Simulation summary

At the HSE06 hybrid DFT level, Ga₃Al₂AsSb₄ (Imm2, no. 44) ([010] axis strained by +1.5%, remaining dimensions unchanged) shows a mean distance to the nearest neighbour of 2.620 Å, a shortest distance from As to its first shell of neighbours of 2.529 Å and a longest distance from As to its first shell of neighbours of 2.562 Å. At the r2SCAN meta-GGA level, In₄B₂As₃Sb₃ (P3m1, no. 156) (same cell size and shape as Ga₄B₂As₃Sb₃) shows a mean distance to the nearest neighbour of 2.348 Å and a mean distance from the In site to its 4 nearest neighbours of 2.568 Å. At the r2SCAN meta-GGA level, Lu₇InO₁₂ (Pm, no. 6) (same cell size and shape as Sc₇InO₁₂) shows a mean distance to the nearest neighbour of 2.144 Å and a mean distance from the Lu site to its first shell of neighbours of 2.229 Å. According to r2SCAN meta-GGA, chalcopyrite AgTlSe₂ (-2.25% biaxial strain parallel to (100), zero out-of-plane strain) has a mean distance to the nearest neighbour of 2.613 Å, a shortest distance from Se to its first shell of neighbours of 2.595 Å and a longest distance from Se to its first shell of neighbours of 2.661 Å.